Computed values

Crystal; Symmetry; Method; Vibrational free energy (50 K) [meV/atom]; Vibrational free energy (100 K) [meV/atom]; Vibrational free energy (200 K) [meV/atom]; Vibrational free energy (298 K) [meV/atom]; Vibrational free energy (600 K) [meV/atom]; Vibrational free energy (1000 K) [meV/atom]
Mg14ZnFeO16; No. 47; r²SCAN+U; 71; 71; 66; 54; -16; -166
Sr4As2Te; Fd-3m; r²SCAN+rVV10; 19; 12; -16; -56; -224; -505